crystal & space group & theory & ρλ along the worst axis [×10⁻¹⁶ Ω m²] \\
\hline
Ca$_{2}$MgGaN & P4/mmm & r2SCAN meta-GGA & 46.3 \\